Simulation summary

* Al$_{6}$Ge$_{5}$ (No. 167): DFT (r2SCAN) density 3.95 g/cm³, energy above competing phases 45 meV/atom, cohesive energy 3.68 eV/atom
* TmMgAu (No. 189): DFT (r2SCAN) density 9.92 g/cm³, energy above competing phases -36 meV/atom, states at Fermi level 0.65 per eV per atom
* CdClF (No. 166): r²SCAN+rVV10 density 4.93 g/cm³, energy above competing phases 4 meV/atom, cohesive energy 3.15 eV/atom
* KSn$_{3}$Te$_{4}$ (No. 65): DFT (PBEsol) density 5.86 g/cm³, states at Fermi level 0.45 per eV per atom
* Zr5Pb3Sn (P63/mcm): DFT (r2SCAN) density 9.57 g/cm³, energy above competing phases -6 meV/atom, cohesive energy 4.92 eV/atom, states at Fermi level 0.49 per eV per atom
* CaCd$_{7}$O$_{8}$ (No. 187): DFT (r2SCAN) density 6.42 g/cm³, energy above competing phases 58 meV/atom, cohesive energy 3.47 eV/atom
* CaYHfCu4Ge4 (Imm2): DFT (r2SCAN) density 7.62 g/cm³, energy above competing phases 14 meV/atom, cohesive energy 4.51 eV/atom, states at Fermi level 0.14 per eV per atom
* CaCu$_{3}$Mn$_{3}$RuO$_{12}$ (No. 148): DFT (r2SCAN) density 6.01 g/cm³, energy above competing phases 18 meV/atom, cohesive energy 4.86 eV/atom, states at Fermi level 0.28 per eV per atom
* ScGa$_{3}$S$_{6}$ (No. 148): DFT (r2SCAN) density 3.81 g/cm³, cohesive energy 4.05 eV/atom
* Ce$_{11}$Ni$_{4}$In$_{9}$ (No. 65): DFT (r2SCAN) density 7.54 g/cm³, energy above competing phases 4 meV/atom, cohesive energy 4.01 eV/atom, states at Fermi level 1.09 per eV per atom
* BiPdTe (No. 198): r²SCAN+rVV10 density 9.84 g/cm³, energy above competing phases -38 meV/atom, cohesive energy 3.53 eV/atom, states at Fermi level 0.46 per eV per atom; vs experiment: density = 10 g/cm³ (michenerite, X-ray density, approximate)
* CdAlAsSe (No. 160): r²SCAN+rVV10 density 4.86 g/cm³, energy above competing phases 10 meV/atom, cohesive energy 3.36 eV/atom
* AgIn$_{2}$AsSe$_{2}$ (No. 119): r²SCAN+rVV10 density 5.68 g/cm³, energy above competing phases 15 meV/atom, cohesive energy 3.26 eV/atom
* Ga$_{2}$Al$_{4}$O$_{8}$(O$_{2}$) (No. 58): r²SCAN+rVV10 density 3.54 g/cm³, energy above competing phases 136 meV/atom, cohesive energy 5.74 eV/atom
* HfPtZn (No. 62): DFT (PBEsol) density 14.45 g/cm³, energy above competing phases 61 meV/atom, states at Fermi level 0.52 per eV per atom
* La$_{3}$Tl (No. 221): DFT (r2SCAN) density 7.88 g/cm³, cohesive energy 3.79 eV/atom, states at Fermi level 1.131 per eV per atom
* SrGa2 (P6/mmm): r²SCAN+rVV10 density 4.97 g/cm³, cohesive energy 3.27 eV/atom, states at Fermi level 0.387 per eV per atom
* SrCa26F54 (Fm-3m): DFT (r2SCAN) density 3.28 g/cm³, energy above competing phases 2 meV/atom, cohesive energy 5.51 eV/atom
* Mn$_{2}$CrSbO$_{6}$ (No. 146): r²SCAN+U density 5.55 g/cm³, energy above competing phases -2 meV/atom
* Tm$_{3}$UPt$_{12}$ (No. 123): DFT (r2SCAN) density 18.90 g/cm³, energy above competing phases 1 meV/atom, states at Fermi level 0.67 per eV per atom
* TlSbTe$_{2}$ (thallium antimony telluride) (No. 166): DFT (r2SCAN) density 7.05 g/cm³, energy above competing phases -24 meV/atom, cohesive energy 2.54 eV/atom; vs experiment: density = 7.26 g/cm³
* Ga$_{4}$GeC$_{4}$ (No. 186): DFT (r2SCAN) density 6.00 g/cm³, energy above competing phases 480 meV/atom, cohesive energy 4.60 eV/atom
* Pd$_{8}$B (No. 225): DFT (r2SCAN) density 11.15 g/cm³, cohesive energy 4.46 eV/atom, states at Fermi level 0.846 per eV per atom
* ZrSnTe (No. 129): r²SCAN+rVV10 density 7.71 g/cm³, energy above competing phases -51 meV/atom, cohesive energy 4.81 eV/atom, states at Fermi level 0.22 per eV per atom; vs experiment: density = 7.826 g/cm³ (tetragonal, calculated from X-ray cell)
* Sb$_{2}$Se$_{3}$ (antimony selenide) (No. 166): HSE06+D3 density 6.27 g/cm³, energy above competing phases 21 meV/atom; vs experiment: Sb2Se3 (Pnma): density = 5.81 g/cm³ (300 K)
* CdHfO$_{3}$ (cadmium hafnate) (No. 148): DFT (r2SCAN) density 8.58 g/cm³, energy above competing phases 27 meV/atom, cohesive energy 5.96 eV/atom
* LiMgInO$_{3}$ (No. 44): r²SCAN+rVV10 density 5.31 g/cm³, energy above competing phases 13 meV/atom, cohesive energy 4.76 eV/atom
* Sm$_{2}$O$_{2}$Te (No. 139): HSE06+D3 density 7.85 g/cm³, energy above competing phases -177 meV/atom
* LuYO2(O2) (Cm): DFT (r2SCAN) density 7.26 g/cm³, energy above competing phases 17 meV/atom, cohesive energy 6.51 eV/atom
* Ag$_{2}$W$_{2}$O$_{7}$ (silver ditungstate) (No. 2): r²SCAN+rVV10 density 7.89 g/cm³, energy above competing phases -4 meV/atom, cohesive energy 5.68 eV/atom
* La$_{7}$Pb$_{3}$O$_{2}$ (No. 65): DFT (r2SCAN) density 8.22 g/cm³, energy above competing phases 68 meV/atom, cohesive energy 4.94 eV/atom, states at Fermi level 0.72 per eV per atom
* BaZnBiSb (I4/mmm): r²SCAN+rVV10 density 7.20 g/cm³, energy above competing phases 1 meV/atom, cohesive energy 3.03 eV/atom, states at Fermi level 0.14 per eV per atom